First-principles data

According to DFT-LDA, MnCdTe2 (space group P-3m1) ([0001] axis strained uniaxially by -1%) has a V/N of 23.9 Å³/atom. According to GGA-PBEsol, Sn4Cd2S3Se3 (space group P2/m) ((100)-plane biaxial strain: +3%) has a V/N of 24.5 Å³/atom. According to PBE+D3(BJ), Sn3TiHfS5Se5 (space group P3m1) has a V/N of 23.0 Å³/atom. At the PET-MAD-S 1.6 (machine-learned potential) level, In5GaP5Sb (space group P3m1) shows a V/N of 26.1 Å³/atom. According to PET-OMat-S (machine-learned potential), ZnNiTi6 (space group Pm-3) has a V/N of 15.6 Å³/atom. At the revPBE level, B3 BeTe shows a V/N of 22.7 Å³/atom. According to GGA-PBE, AlFeMnSb (space group P21) ([001] axis strained uniaxially by -3%) has a V/N of 14.6 Å³/atom. At the PET-MAD-S 1.6 (machine-learned potential) level, Ga3PAs2 (space group P3m1) shows a V/N of 21.9 Å³/atom.